Calculated properties

r²SCAN+rVV10 predicts that KBe₆I₁₃ (space group R-3, No. 148) has a bulk modulus of 19 GPa.

r²SCAN+rVV10 gives GeSb₇Te₄ (space group P-3m1, No. 164) a bulk modulus of 54 GPa.

PBEsol gives Ca₂Cu₂Zn (space group Immm, No. 71) a bulk modulus of 52 GPa.

r²SCAN+U gives CrTi₂₃O₄₈ (space group Cm, No. 8) a bulk modulus of 196 GPa.

r²SCAN gives NaCa₁₂Sn₄SbTe₁₈ (space group P4mm, No. 99) a bulk modulus of 38 GPa.

r²SCAN predicts that Ti₃Ge₂N₆ (space group R-3m, No. 166) has a bulk modulus of 115 GPa.

r²SCAN gives LiPt3 (space group Pm-3m) a bulk modulus of 204 GPa.

r²SCAN gives LiLaPd6B (space group P42/mmc) a bulk modulus of 132 GPa.

r²SCAN predicts that SrPd₂Ge₂ (space group I4/mmm, No. 139) has a bulk modulus of 84 GPa.

r²SCAN predicts that NaAgAl₂F₈ (space group P2₁/m, No. 11) has a bulk modulus of 65 GPa.

r²SCAN gives CuMoSBr (space group P6₃/m, No. 176) a bulk modulus of 25 GPa.

r²SCAN predicts that LiCuAl (space group Imma) has a bulk modulus of 72 GPa.

r²SCAN predicts that Li7Hf14N18 (space group C2/m) has a bulk modulus of 194 GPa.

r²SCAN+rVV10 predicts that Sr₂YS₃ (space group P6₃/mmc, No. 194) has a bulk modulus of 67 GPa.

r²SCAN predicts that Pt₃InGa₅ (space group Imm2, No. 44) has a bulk modulus of 127 GPa.

r²SCAN predicts that MoTc₂Ge (space group Fm-3m, No. 225) has a bulk modulus of 274 GPa.

r²SCAN+rVV10 predicts that Sr2MgHgP2F2 (space group P-4m2) has a bulk modulus of 61 GPa.

r²SCAN predicts that BaPtZn (space group P63/mmc) has a bulk modulus of 58 GPa.

r²SCAN+rVV10 gives La₂GeTe (space group P4₂/mmc, No. 131) a bulk modulus of 57 GPa.

r²SCAN+rVV10 predicts that BaGaAsO (space group Cmcm, No. 63) has a bulk modulus of 62 GPa.

r²SCAN gives Sc₉Hf₈Co₁₅ (space group Fm-3m, No. 225) a bulk modulus of 121 GPa.

r²SCAN predicts that TiNiSi-type TiPtGe has a bulk modulus of 187 GPa.

r²SCAN+rVV10 predicts that Na2Ni2Rh2AlSi3 (space group P4mm) has a bulk modulus of 74 GPa.

r²SCAN predicts that Ta3BeB5 (space group R32) has a bulk modulus of 297 GPa.

r²SCAN gives BiSb3O6 (space group Pnma) a bulk modulus of 20 GPa.

r²SCAN+rVV10 gives Rb₂SrTaO₃N (space group Pc, No. 7) a bulk modulus of 65 GPa.

r²SCAN predicts that YCoC₂ (space group P4₁, No. 76) has a bulk modulus of 182 GPa.

r²SCAN predicts that Sn₇GeO₁₆ (space group Immm, No. 71) has a bulk modulus of 210 GPa.

r²SCAN predicts that TaWCoPb (space group P4/nmm, No. 129) has a bulk modulus of 78 GPa.

r²SCAN predicts that Gd8MnTa7O32 (space group C2) has a bulk modulus of 159 GPa.

r²SCAN predicts that Mn₁₁Ge₈ (space group Pnma, No. 62) has a bulk modulus of 80 GPa.

r²SCAN gives InAl2Sb3 (space group Cmc21) a bulk modulus of 52 GPa.